GGA-PBEsol predicts that CoRhFe2 (space group Fm-3m) has a DOS within ~0.2 eV of EF of 0.920 states/eV per atom, a mean magnitude of the group velocity on the Fermi surface of 2.910 10⁵ m/s, a spin polarisation near the Fermi level of -70.35 % and a maximum local spin moment of 2.921 μB.
PET-OMAD-S (machine-learned potential) predicts that Zn3Pt3Ge2 (space group R3m) has a V/N of 16.3 A^3/atom.
r²SCAN gives Al3Cu3Ni2 (space group C2/m) ((010) in-plane biaxial strain of +3%) (remark: doubtful) a unit-cell edge length c of 6.382 Å and a longest center-to-vertex distance in the Ni coordination polyhedron of 2.837 Å.
PBE+U gives Y2Cr2Al2O9 (space group Pbam) a V/N of 12.5 A^3/atom.